DFT results

dicalcium stannate (Pbam), tin on the calcium site, in the growth that favours it most by r²SCAN with HSE06 band edges (remark: further charges may be stable) -> defect formation enthalpy with the Fermi energy at midgap -0.37 eV
YPdSi2 (Pnma), (210) surface, ending in Pd over Si by r2SCAN -> displacement of surface palladium atoms away from the middle of the slab -0.32 Å
Sr₂Zr₃O₈ (C2/m), oxygen self-interstitial by r²SCAN with HSE06 band edges (remark: further charges may be stable) -> number of unpaired electrons in the +3 charge state 1, number of unpaired electrons in the +2 charge state 0.00, number of unpaired electrons in the +1 charge state 1, number of unpaired electrons in the 0 charge state 0.00, number of unpaired electrons in the -2 charge state 0.00
Sr2CaTeO6 (P21/c), (001) surface, ending in O over 2 Sr, from the bulk band edges by r2SCAN -> E_vac − E_VBM 4.89 eV
SrIn₄ (I4/mmm), dilute Si solute by r2SCAN (remark: it replaces In) -> solution energy referenced to the solute chemical potential at saturation 0.76 eV, relaxation volume ΔV_rel -9.7 Å³ per solute atom
Sr₂Nb₅O₉ (001) (P4/mmm), top layer half a layer of Sr, then O and, on the other side, top layer half a layer of Sr, then 2 O by r2SCAN -> mean E_surf 1.30 J m⁻², average isotropic surface stress (positive = tensile) 1.6 N/m
Y₃BiO₇ (001) (P-1), top layer half a layer of Bi, then O by r2SCAN -> displacement of surface bismuth atoms away from the middle of the slab 0.12 Å
zinc(II) selenide, zinc on the selenium site by r²SCAN with HSE06 band edges -> luminescence band width at 300 K for capture of a hole by the defect with charge +1 0.40 eV
Nb7B4C4 (Immm), neutral B vacancy, site 4i at 0 0 0.47, B-rich by r2SCAN -> ΔEf 1.96 eV
SnSb₂Te₄ (10-14) (R-3m), top layer half a layer of Sn, then Te by r²SCAN+rVV10 -> directionally averaged tensile surface stress -0.1 N/m
X2-Lu2SiO5 (C2/c), O vacancy, site 8f at 0.09 0.49 0.14 by r²SCAN with HSE06 band edges (remark: further charges may be stable) -> emission linewidth at 300 K for electron capture by the +1 charge state 0.77 eV
BaSiN₂ (Cmce), silicon-site vacancy, in the growth that favours it most by r²SCAN with HSE06 band edges -> E_f(q = +4, EF = E_VBM) 2.17 eV, E_f(q = +3, EF = E_VBM) 2.72 eV, E_f(q = +1, EF = E_VBM) 4.22 eV, E_f(q = 0, EF = E_VBM) 5.87 eV, E_f(q = -1, EF = E_VBM) 7.61 eV, E_f(q = -2, EF = E_VBM) 9.45 eV
Bi4Si3O12 (I-43d), (110) surface, ending in half a plane of O over half a plane of Bi, half a plane of O, Si, 2 O, Bi, O, O, Si, O, O, Bi, 2 O, Si and 2 O by r2SCAN -> height of occupied surface states above the valence-band maximum (VBM) 0.11 eV, unoccupied surface-state position below the conduction band edge 1.21 eV, directionally averaged tensile surface stress 0.0 N/m
high cristobalite (silicon dioxide) by r2SCAN -> shortest Si–O distance 1.60 Å
Ge(Se₀.₇₅S₀.₂₅)₂ (I-42d), random alloy by HSE06 -> calculated energy band gap 2.55 eV
celestine (strontium sulphate) (Pnma), oxygen-site vacancy, site 8d at 0.08 0.02 0.81, in the growth that favours it most by r²SCAN with HSE06 band edges -> E_f(q = +2, EF = E_VBM) -3.69 eV, E_f(q = 0, EF = E_VBM) 0.86 eV
Pt₂SnS₆ (C2/m), chlorine substitutional on sulfur, site 4i at 0.33 0 0.9, in the growth that favours it most by r²SCAN+rVV10 with HSE06 band edges (remark: further charges may be stable) -> E_f(q = +1, EF = E_VBM) -0.35 eV, E_f(q = 0, EF = E_VBM) 0.95 eV, E_f(q = -1, EF = E_VBM) 2.89 eV
Y₄N₂Te₂Se (010) (C2/m), top layer Y₄N₂Te₂Se, then Y₄N₂Te₂Se, from the bulk band edges by r2SCAN -> conduction band minimum below the vacuum level 3.20 eV
HgGa4As4Se (R3m), neutral Hg vacancy, Hg-rich by r²SCAN+rVV10 -> ΔEf 1.22 eV
CuRhF₅ (C2/c) by HSE06 -> calculated Eg (monolayer) 3.49 eV
cubic Sc2O3 (Ia-3), F on O's site by PBE0 -> (+1/0) defect level above the top of the valence band 5.67 eV, acceptor ionization energy (0/-1) 5.77 eV
Mg₃Se₂S (Cc), sulfur self-interstitial by DD-RSH-CAM -> (0/-2) defect level above the top of the valence band 3.61 eV, (0/-2) defect level below the bottom of the conduction band 1.19 eV
KRh₂P₂ (101) (I4/mmm), top layer P, then Rh by r2SCAN -> work function φ 4.40 eV
wurtzite ZnO (P63mc), Cu on Zn's site next to N on O's site by HSE06 (remark: the host may rearrange around N_O(+3)) -> binding energy of the complex ((Cu_{Zn}–N_{O}) (q = +3) from Cu_{Zn} (q = 0) + N_{O} (q = +3), energy cost of separating the pair) 1.03 eV
ZnBeGe₂N₄ (I-4), lithium substitutional on beryllium, in equilibrium with the phases into which the crystal would decompose by r²SCAN with HSE06 band edges (remark: further charges may be stable) -> E_f(q = 0, EF = E_VBM) 2.30 eV, E_f(q = -1, EF = E_VBM) 2.95 eV
ordered In₀.₅Al₀.₅Sb (I-42d), antimony on the indium site by r²SCAN+rVV10 with HSE06 band edges (remark: further charges may be stable) -> zero-phonon transition energy for electron capture by the q = +1 defect 0.67 eV, relaxation energy for electron capture in charge state +1 0.11 eV, mean phonon energy Eph for capture of an electron by the +1 charge state 24 meV, HR factor S, lower limit (e⁻ capture, charge state +1) 4.6, classical electron capture barrier for charge state +1 0.74 eV, emission peak energy for radiative electron capture in charge state +1 0.56 eV
magnesia, zinc diffusing interstitially, neutral by r2SCAN (remark: this method missed its lab check) -> migration barrier in all three dimensions 0.87 eV
titanium(III) chloride (C2/c) by r²SCAN+U+rVV10 -> calculated energy band gap 1.68 eV
Y4AuTe3 (Cmmm), (010) surface, ending in Y over 2 Te and, on the other side, ending in Y2AuTe over Y by r²SCAN+rVV10 -> mean E_surf 0.75 J m⁻², average isotropic surface stress (positive = tensile) 1.2 N/m
Nb₂PdS₆ (40-1) (C2/m), top layer S, then S, Nb, S and Pd by r²SCAN+rVV10 -> work function φ 5.85 eV
Gd₅In₃O (001) (I4/mcm), top layer half a layer of Gd, then GdIn₂ by r2SCAN -> work function φ 2.54 eV
Li₂(BH₄)(NH₂) (R-3), (11-20) face, top layer H, then 2 H and Li, from the bulk band edges by r2SCAN -> E_vac − E_VBM 5.89 eV